Simulation summary

compound & system & theory & remark & result \\
\hline
bare TiN(100) surface & reaction Mo(CO)6 → Mo(CO)5* + CO* at a full inhibitor layer of acetylacetone (enol) (bound by Hacac → C5H7O2* + ½ H2; 3.4 per nm²), less one molecule per cell,, 1.78 nm² supercell & r²SCAN+rVV10 & not checked against measurements; the top may be a constrained point on the way into the layer & E$_{TS}$ − E(separated reactants) -0.21 eV; activation barrier from the adsorbed state 0.22 eV; shift of the transition-state energy by the inhibitor, inhibited less uninhibited surface, each at its best site 0.88 eV \\
bare W(110) & reaction Ta(NtBu)(NMe2)3 → Ta(NtBu)(NMe2)2* + NMe2* (Ta(NtBu)(NMe2)3 = (tert-butylimido)tris(dimethylamido)tantalum) at a full inhibitor layer of aniline (bound by aniline → C6H6N* + ½ H2; 2.7 per nm²), 1.48 nm² cell, gas at 10 Pa & transition-state theory on optB88-vdW//r²SCAN+rVV10 & not checked against measurements; the inhibitors move aside, over an unknown barrier; the product can fall back, so it assumes a further step that takes 1 s; with estimated vibrations & log10 of the net turnover frequency in s⁻¹ at 150 °C, neglecting competing reactions -14.5; log10 of the net turnover frequency in s⁻¹ at 250 °C, neglecting competing reactions -15.3; log10 of the net turnover frequency in s⁻¹ at 350 °C, neglecting competing reactions -15.9 \\
HfO$_2$($\bar{1}$11) (monoclinic, hydroxylated, terminal OH 2.3/nm², bridging OH 2.3/nm²) & reaction O-H* + HfCl4 → O-HfCl3* + HCl at a full inhibitor layer of aniline (bound by aniline + OH* → C6H6N* + H2O; 4.6 per nm²), less one molecule per cell,, supercell area 1.31 nm², p$_{gas}$ = 10 Pa & transition-state theory on r²SCAN+rVV10 & not checked against measurements; with estimated vibrations & log10 of the net turnover frequency in s⁻¹ at 150 °C, neglecting competing reactions -4.9; log10 of the net turnover frequency in s⁻¹ at 250 °C, neglecting competing reactions -4.2; log10 of the net turnover frequency in s⁻¹ at 350 °C, neglecting competing reactions -3.8 \\
pristine Ru(0001) & reaction Ru(tmm)(CO)3 → C7H5O3Ru* + H* (by C-H scission; Ru(tmm)(CO)3 = tricarbonyl(trimethylenemethane)ruthenium) at a full inhibitor layer of p-toluidine (bound by toluidine → C7H8N* + ½ H2; 1.9 per nm²), 1.57 nm² supercell & r²SCAN+rVV10 & the inhibitors move aside, over an unknown barrier & Bader charge on the reacting C atom in the transition state -0.37 e; Bader charge on the reacting H atom in the transition state -0.05 e \\
amorphous SiO$_2$ with 4.1 OH/nm² & reaction O-H* + TiI4 → O-TiI3* + HI at a full inhibitor layer of (dimethylamino)trimethylsilane (bound by SiMe3(NMe2) + H* → SiC3H9* + C2H7N; 2.8 per nm²), 1.45 nm² supercell & r²SCAN+rVV10 & not checked against measurements; one patch of a glass that a learned potential made; the slab has a lower form & E$_{TS}$ − E(separated reactants) 1.96 eV; activation barrier from the adsorbed state 2.43 eV; shift of the transition-state energy by the inhibitor, inhibited less uninhibited surface, each at its best site 2.31 eV; ΔE, separated reactants → adsorbed products 1.51 eV; overall reaction energy, separated reactants to separated products 1.48 eV \\
bare Cu(100) & reaction Ru(tmm)(CO)3 → Ru(tmm)(CO)2* + CO* (Ru(tmm)(CO)3 = tricarbonyl(trimethylenemethane)ruthenium), 1.01 nm² cell & rev-vdW-DF2//r²SCAN+rVV10 & r2SCAN+rVV10 missed its lab check on barriers; a higher saddle may lie on the way; the adsorbed molecule has a nearly broken bond & activation barrier from the adsorbed state 0.83 eV \\
β-Si$_3$N$_4$(0001) with Cl and NH coverages of 6.0 and 6.0 nm⁻² & reaction MoCl5 → MoCl4(Cl)* + Cl* (in which the surface's Si-Cl bond parts, with what it took from the surface in brackets), supercell area 1.50 nm², p$_{gas}$ = 10 Pa & transition-state theory on rev-vdW-DF2//r²SCAN+rVV10 & this method missed its lab check on sticking probabilities & log10 of the net turnover frequency in s⁻¹ at 150 °C, neglecting competing reactions -18.3; log10 of the net turnover frequency in s⁻¹ at 250 °C, neglecting competing reactions -15.0; log10 of the net turnover frequency in s⁻¹ at 350 °C, neglecting competing reactions -12.7; log10 of the net turnover frequency in s⁻¹ at 450 °C, neglecting competing reactions -11.3 \\